First-principles data

Formula	Theory	Hole mass (at 2° from the normal to the bc plane) [m_e]	Hole mass (at 2° from c) [m_e]	Hole mass (along b) [m_e]
alpha-gadolinium metaborate	r2SCAN meta-GGA	1.2	2.4	7.1